| Crystal | Space group | Method | Cell volume per atom [A^3/atom] |
|---|---|---|---|
| MnBi2 | I4/mcm, tetragonal | r2SCAN+rVV10 | 24.7 |